DFT results

Within r²SCAN, trigonal Al6P3AsSb2 (P3m1, no. 156) (uniaxial [0001] strain of +0.5%) is found to have a mean transverse strain of -0.095 %.
Ba2LaRuO6 (R-3) (+1% uniaxial strain along [0001]) was studied in HSE (remark: not the ground state), where its mean transverse strain equals -0.340 %.
Within r²SCAN, tetragonal Cu2SrO2 (I4_1/amd, no. 141) (uniaxial [001] strain of +2%) is found to have a mean transverse strain of -0.933 %.
Within r²SCAN, hexagonal ordered Mg0.75Zn0.25O (P-6m2, no. 187) (uniaxial [11-20] strain of +1%) is found to have a mean transverse strain of -0.384 %.